Computed values

TaMnAl5Si (P4/mmm); r2SCAN meta-GGA; density: 5.67 g/cm³; energy above competing phases: 98 meV/atom; cohesive energy: 4.44 eV/atom; states at Fermi level: 0.34 per eV per atom
MgSn₂O₃ (Pnma, #62); r2SCAN meta-GGA; density: 5.47 g/cm³; energy above competing phases: 98 meV/atom; cohesive energy: 4.60 eV/atom
pyrochlore Mn₂Sb₂O₇; r²SCAN+U; density: 5.89 g/cm³; energy above competing phases: 33 meV/atom
FeNi₂Pd₃ (Cmmm, #65); r2SCAN meta-GGA; density: 10.37 g/cm³; energy above competing phases: 58 meV/atom; cohesive energy: 4.43 eV/atom; states at Fermi level: 0.72 per eV per atom
KSbS2 (C2/c); DFT (PBEsol); density: 3.26 g/cm³; energy above competing phases: -29 meV/atom; vs observed: density = 3.26 g/cm³ (monoclinic, X-ray density)
NaAlSiO₄ (I4̄, #82); r2SCAN meta-GGA; density: 2.56 g/cm³; energy above competing phases: 26 meV/atom; cohesive energy: 5.90 eV/atom; vs observed: NaAlSiO4 (nepheline, hexagonal, P63): density = 2.623 g/cm³ (298 K)
Zr16Nb3N19 (R-3); r2SCAN meta-GGA; density: 7.39 g/cm³; energy above competing phases: 47 meV/atom; cohesive energy: 7.11 eV/atom; states at Fermi level: 0.33 per eV per atom
Hf₂B₂O₇ (P1̄, #2); r2SCAN meta-GGA; density: 8.15 g/cm³; energy above competing phases: 68 meV/atom; cohesive energy: 7.27 eV/atom
Cs₇LiPt₄Br₈Cl₁₆ (P4̄m2, #115); HSEsol; density: 4.36 g/cm³; energy above competing phases: 21 meV/atom
Mg3SeS2 (Immm); r2SCAN meta-GGA; density: 3.24 g/cm³; energy above competing phases: 16 meV/atom; cohesive energy: 3.85 eV/atom
GeSb₂S₄ (R3̄m, #166); r²SCAN+rVV10; density: 4.59 g/cm³; energy above competing phases: 95 meV/atom; cohesive energy: 3.36 eV/atom
BaPdSi (P6̄m2, #187); r²SCAN+rVV10; density: 5.88 g/cm³; energy above competing phases: 170 meV/atom; cohesive energy: 4.46 eV/atom; states at Fermi level: 0.75 per eV per atom
InAlN2 (Pna21); r2SCAN meta-GGA; density: 5.55 g/cm³; energy above competing phases: 14 meV/atom; cohesive energy: 4.74 eV/atom
Hf₇TeO₁₆ (P2₁, #4); r2SCAN meta-GGA; density: 9.50 g/cm³; cohesive energy: 7.29 eV/atom
AgAl₅Te₂Se₆ (C2, #5); r²SCAN+rVV10; density: 4.41 g/cm³; energy above competing phases: 36 meV/atom; cohesive energy: 3.87 eV/atom
Ba₂Sr₂Hf₃Nb₄O₁₅ (P2₁/c, #14); r2SCAN meta-GGA; density: 7.46 g/cm³; energy above competing phases: 10 meV/atom; cohesive energy: 6.88 eV/atom; states at Fermi level: 0.09 per eV per atom
Li₂B₃C₃ (P6₃/mcm, #193); r2SCAN meta-GGA; density: 2.01 g/cm³; energy above competing phases: 121 meV/atom; cohesive energy: 5.81 eV/atom; states at Fermi level: 0.21 per eV per atom
ScTa₂₇As₁₈S₁₈ (Cm, #8); r2SCAN meta-GGA; density: 9.68 g/cm³; energy above competing phases: 17 meV/atom; cohesive energy: 6.00 eV/atom; states at Fermi level: 0.23 per eV per atom
Cu3NiO6 (P-3m1); r2SCAN meta-GGA; density: 4.98 g/cm³; cohesive energy: 3.97 eV/atom; states at Fermi level: 0.334 per eV per atom
Ag₂BiCu₄O₈ (Cmmm, #65); r2SCAN meta-GGA; density: 6.90 g/cm³; energy above competing phases: 86 meV/atom; cohesive energy: 3.71 eV/atom; states at Fermi level: 0.25 per eV per atom
SrCaAlTaO6 (I-4); r2SCAN meta-GGA; density: 6.25 g/cm³; energy above competing phases: 17 meV/atom; cohesive energy: 6.60 eV/atom
AgCuCdGaS4 (I-4); r2SCAN meta-GGA; density: 4.69 g/cm³; energy above competing phases: 63 meV/atom; cohesive energy: 3.34 eV/atom; states at Fermi level: 0.59 per eV per atom
Nb4Cu3Hg2 (I4/mmm); r2SCAN meta-GGA; density: 10.41 g/cm³; cohesive energy: 4.06 eV/atom; states at Fermi level: 0.951 per eV per atom
HgZn₂Si₈P₂ (P3̄m1, #164); r²SCAN+rVV10; density: 3.75 g/cm³; energy above competing phases: 58 meV/atom; cohesive energy: 3.89 eV/atom